compound & space group & system & method & remark & result \\
\hline
hafnium zirconium carbide Hf2ZrC3 & P-3m1 & neutral C monovacancy (VC) (site 3 of 4), 36-atom cell, μ_i = μ_i(pure element) & PET-OMAD-S (machine-learned potential) & - & E_f 1.19 eV \\
Hf3In4 intermetallic & P4/mbm & Nb incorporated on the Hf sublattice (NbHf) (10-fold site), on 1 of 12 sublattice sites & DFT (PBEsol) & - & near-Fermi-level density of states (DOS, window half-width ≈ 0.4 eV) 0.716 states/eV per atom \\
wurtzite InAs & P63mc & Cr substituting for In, 1 in 18 & DFT (PBEsol) & - & ΔE_sub 1.58 eV \\
wurtzstannite CZGeS & - & Pb incorporated on the Cu sublattice (PbCu), on 1 of 8 sublattice sites & DFT-LDA & doubtful: it includes the strain energy of another functional's geometry & ΔE_sub 2.21 eV \\
CoCu7 & P21/m & (010) surface, 3.7 Å film & HSEsol & doubtful & work function φ 4.28 eV \\
Ti4P3 & I-43d & S substituting for P, 1 in 12 & mBEEF & - & near-Fermi-level density of states (DOS, window half-width ≈ 0.4 eV) 0.689 states/eV per atom \\
ordered In0.5Al0.5Se & P-1 & (100) face, film thickness 9.9 Å & r2SCAN meta-GGA & doubtful: it includes the strain energy of another functional's geometry & surface energy γ 0.48 J m-2 \\
ordered MgGeSb0.5As1.5 & C2 & - & mBEEF & - & electron effective mass 0.10 m_0 \\